At the DFT-r2SCAN level, the (110) surface of Sc3AuAl2 in P4/mmm (9.6 Å film) shows a DOS within ~0.2 eV of EF of 0.775 states/eV per atom. According to DFT-HSE06, the Sc2Mn2CSi2 (100) surface in #139 (7.5 Å slab) has a DOS within ~0.2 eV of EF of 0.269 states/eV per atom, a spin polarization around the Fermi energy of 38.89 % and a maximum site-projected spin moment of 3.602 μB. According to DFT-HSE06, the Ag3ZnIn3 (0001) surface in #194 (11.1 Å slab) has a DOS within ~0.2 eV of EF of 0.354 states/eV per atom. At the DFT-r2SCAN level, In4Sn in #125 shows a DOS within ~0.2 eV of EF of 0.462 states/eV per atom. According to r2SCAN+rVV10, the ordered PdGe0.5Si0.5 (100) surface in #4 (4.9 Å slab) has a DOS within ~0.2 eV of EF of 0.297 states/eV per atom. According to DFT-PBEsol, the MnFeSn4 (100) surface in #97 (12.9 Å slab) has a DOS within ~0.2 eV of EF of 0.700 states/eV per atom, a spin polarization around the Fermi energy of -41.45 % and a maximum site-projected spin moment of 3.201 μB. According to r2SCAN+D3(BJ), the SnAs (10-10) surface in #194 (10.3 Å slab) (remark: doubtful) has a DOS within ~0.2 eV of EF of 0.393 states/eV per atom. According to GAM, YCuAs2 in I4/mmm has a DOS within ~0.2 eV of EF of 0.222 states/eV per atom. At the DFT (LDA) level, the MgY2Se3 (100) surface in #139 (7.9 Å slab) shows a DOS within ~0.2 eV of EF of 0.535 states/eV per atom. According to HISS, the Ti5Rh4Pt (110) surface in #123 (8.2 Å slab) has a DOS within ~0.2 eV of EF of 0.609 states/eV per atom. According to HSE12, the ScNiSn (100) surface in #62 (13.2 Å slab) has a DOS within ~0.2 eV of EF of 0.248 states/eV per atom. At the r2SCAN+SOC level, the SrLa2 (110) surface in #139 (10.6 Å slab) shows a DOS within ~0.2 eV of EF of 1.504 states/eV per atom.